compound & theory & remark & result \\
\hline
amorphous SiO2/largely crystalline HfO2 with an oxide layer of 50% Po and 50% Ta & r2SCAN with HSE06's opening & a learned potential made the glass & computed electronic band gap of the slab model 3.744 eV \\
KTaO3/SrZr0.5Ti0.5O3 on LaSc0.25In0.75O3(001) & a dielectric-dependent hybrid with spin–orbit coupling & - & valence band offset (first layer relative to the second layer) 0.221 eV; computed energy gap of the first layer 3.526 eV; computed energy gap of the second layer 4.387 eV \\